{"formula": "PdRbCsC2", "sg": "P3m1, #156", "xc": "HISS+SOC", "bulk modulus B0 [GPa]": 32}
{"formula": "InGa3N2As2", "sg": "Pm, #6", "xc": "MACE-MPA-0 (machine-learned potential)", "bulk modulus B0 [GPa]": 67}
{"formula": "Sc4AsTeSeS", "sg": "Imma, #74", "case": "Imma site ordering, fraction of unlike pairs = 100%", "xc": "LDA", "bulk modulus B0 [GPa]": 97}
{"formula": "Cu7Ti2", "sg": "C2/m, #12", "xc": "MACE-MPA-0 (machine-learned potential)", "bulk modulus B0 [GPa]": 136}
{"formula": "NbIr3", "sg": "Pm-3m", "xc": "PBEsol", "bulk modulus B0 [GPa]": 349}
{"formula": "CdCuLuAs2", "sg": "P3m1, #156", "xc": "PET-MAD-S 1.6 (machine-learned potential)", "bulk modulus B0 [GPa]": 66}
{"formula": "CuPdTi4", "sg": "P4/mmm, #123", "case": "in the Zr4PdCu lattice", "xc": "r2SCAN", "bulk modulus B0 [GPa]": 40}
{"formula": "Ni7Ta", "sg": "C2/m, #12", "xc": "EAM (force field)", "bulk modulus B0 [GPa]": 195}
{"formula": "C2HgN2Se2", "sg": "P21/c", "xc": "rVV10", "bulk modulus B0 [GPa]": 17}
{"formula": "HgPtF6", "sg": "R-3, #148", "case": "in the NiHgF6 lattice", "xc": "PBEsol", "bulk modulus B0 [GPa]": 72}
{"formula": "CoMn2Ge", "sg": "F-43m, #216", "xc": "PET-OMat-S (machine-learned potential)", "bulk modulus B0 [GPa]": 227}
{"formula": "InAg7", "sg": "Fm-3m, #225", "xc": "PBEsol", "bulk modulus B0 [GPa]": 113}
{"formula": "TaHfS2Te2", "sg": "P3m1, #156", "xc": "rVV10", "bulk modulus B0 [GPa]": 35}
{"formula": "Sn2AlNi9", "sg": "P4/mmm, #123", "xc": "MACE-MPA-0 (machine-learned potential)", "bulk modulus B0 [GPa]": 170}
{"formula": "Sn2TiSc3N2", "sg": "P3m1, #156", "xc": "r2SCAN", "bulk modulus B0 [GPa]": 125}
{"formula": "Hg2PdNi", "sg": "P4/mmm, #123", "xc": "PET-OMat-S (machine-learned potential)", "bulk modulus B0 [GPa]": 116}